Simulation summary

[r2SCAN-D4//ωB97X-D3(BJ)] gas-phase dissociative electron attachment e⁻ + SeMe(NHtBu) → Se(NHtBu) + CH3⁻ (remark: not checked against measurements): thermochemical threshold Eth(0 K) = 2.17 eV
[PBE0-D3(BJ)//ωB97X-D3(BJ)] the gas-phase dissociative electron attachment e⁻ + Co(CO)2(NO)(PMe3) → Co(CO)2(NO)⁻ + PMe3 (remark: not checked against measurements): thermochemical threshold Eth(0 K) = 0.04 eV